amorphous HfO2 with 6.7 OH per nm², reaction O-H* + Hf(NMe2)4 → O-Hf(NMe2)3* + HNMe2 (Hf(NMe2)4 = tetrakis(dimethylamido)hafnium) at a full inhibitor layer of (dimethylamino)dimethyl(3,3,3-trifluoropropyl)silane (bound by SiMe2(C2H4CF3)(NMe2) + H* → SiC5H10F3* + C2H7N; 1.7 per nm²), less one molecule per cell,, 1.19 nm² cell, gas at 10 Pa by transition-state theory on ωB97M-V//r2SCAN+rVV10 (remark: not checked against measurements; from a constrained structure, not a true saddle; one patch of a glass that a learned potential made; the true top may be higher; with estimated vibrations) -> log10 of the net rate per site in s⁻¹ at 150 °C, ignoring competing reactions 4.1, log10 of the net rate per site in s⁻¹ at 250 °C, ignoring competing reactions 3.7, log10 of the net rate per site in s⁻¹ at 350 °C, ignoring competing reactions 2.2